Calculated properties

ordered Cd0.25Zn0.25Hg0.5S0.25Te0.75 in Amm2, No. 38
functional: PBEsol
mass per unit volume: 6.798 g/cm^3
mean NN distance: 2.594 Å
lattice parameter along the a axis: 4.403 Å
b-axis lattice constant: 8.831 Å
c-axis length: 12.49 Å
average distance from Hg to its 4 nearest neighbors: 2.747 Å

IrNi2Pd3 in Amm2, No. 38
functional: r²SCAN
mass per unit volume: 12.74 g/cm^3
mean NN distance: 2.564 Å
lattice parameter along the a axis: 4.413 Å
b-axis lattice constant: 2.710 Å
c-axis length: 13.71 Å
average distance from Ni to its 12 nearest neighbors: 2.651 Å